First-principles data

Rh1 Sr1 Zn3 (P4/nmm), (100) surface plane; DFT-r2SCAN; surface energy σ: 0.9 J/m2
Ba2 H5 Ni1 (P4/nmm); DFT-r2SCAN; density: 4.57 g/cc; formation energy ΔE_cp relative to the most competing phases: 1 meV per atom; atomization energy per atom: 3.08 eV/atom
Ca7 Ge3 N2 (Cmmm); DFT-r2SCAN; net magnetic moment μ: 0.0 μB per atom
Li3 P11 (Cm); r²SCAN+rVV10; formation energy per atom: -0.3 eV/atom